NiRhYB₂C [No. 119], (100)-oriented surface, 3.6 Å thick film / TM / electronic DOS in a window of about ±0.2 eV centered on the Fermi energy: 0.505 states/eV per atom
Fe₂MnGe, slab model of the (110) surface, thickness ~8 Å, Co replacing the outermost Fe atoms / r2SCAN / electronic DOS in a window of about ±0.2 eV centered on the Fermi energy: 0.585 states/eV per atom / spin polarization near EF: -33.15 % / maximum local spin moment: 3.669 μ_B
ordered Hf₀.₅Zr₀.₅As₀.₅P₀.₅ [No. 160], (112̄0)-oriented surface, 5.5 Å thick film / PBEsol / electronic DOS in a window of about ±0.2 eV centered on the Fermi energy: 0.535 states/eV per atom
L12 Rh₃Nb, (311)-oriented surface, 5.8 Å thick film / r2SCAN+rVV10 / electronic DOS in a window of about ±0.2 eV centered on the Fermi energy: 0.996 states/eV per atom
RhCo3Pt2 [P-3m1], (10-10) surface, 9.2 Å film / SOGGA / electronic DOS in a window of about ±0.2 eV centered on the Fermi energy: 1.247 states/eV per atom / spin polarization near EF: -53.61 % / maximum local spin moment: 2.008 μ_B
AlAu₆La₂ [No. 164], (112̄0)-oriented surface, 6.3 Å thick film / HSE06 / electronic DOS in a window of about ±0.2 eV centered on the Fermi energy: 0.387 states/eV per atom
Ir₂Si [No. 225], (110)-oriented surface, 11.9 Å thick film / PBEsol (remark: doubtful) / electronic DOS in a window of about ±0.2 eV centered on the Fermi energy: 0.813 states/eV per atom
Al₃Ca₂ [No. 43], (100)-oriented surface, 7.6 Å thick film / r2SCAN / electronic DOS in a window of about ±0.2 eV centered on the Fermi energy: 0.626 states/eV per atom